Formula; Theory; Remark; Result
GeTe (100) [Fm-3m]/Na3As (0001) [P6_3/mmc] interface, lattice match 2; r2SCAN+rVV10; -; "work of separation 0.654 J/m²; shortest distance across 2.54 Å; interface dipole 2.10 eV"
amorphous Al2O3 with a Hf3Ru overlayer; r²SCAN; a learned potential made the glass; "work function of the parted electrode 3.45 eV; unrelaxed work of separation 3.33 J/m²"
AlN (10-10) [P6_3mc]/Lu2WO6 (101) [P2/c] heterojunction, lattice match 3; r2SCAN+rVV10 with HSE06 band edges; -; "valence offset (film less substrate) 2.10 eV; conduction offset (film less substrate) 3.00 eV"
RbN3 (001) [I4/mcm]/Cu2HgSiTe4 (001) [I-42m] interface; r2SCAN+rVV10; -; "work of separation 0.435 J/m²; shortest distance across 2.04 Å; interface dipole -0.284 eV"